First-principles data

Task: estimate the r²SCAN ΔSCF on r²SCAN+rVV10 geometries result for a surface Ir atom (bonded to 9 Ir, and to Si of the adsorbate; 1.2 Å below the adsorbate-free surface's top heavy atom) beside reacted SiH3(NEt2) (split into C4H11NSi (on Ir and O), OH (with O from the slab, with no bond to the surface) and H (on Ir)) on p(2×2)-O/Ir(111) (0.25 ML, fcc hollow) (θ = 0.98 nm⁻²) (remark: its lab check passed, but had no case like this; other products may be lower).
Answer: Ir 4f7/2 core-level binding energy relative to EF (calibrated against one experimental peak) 60.59 eV, Ir 4f7/2 relative binding energy (substrate line set to zero) -0.22 eV, initial-state Ir 4f7/2 chemical shift referenced to the substrate signal -0.40 eV and final-state component of the Ir 4f7/2 CLS (referenced to the substrate line) 0.18 eV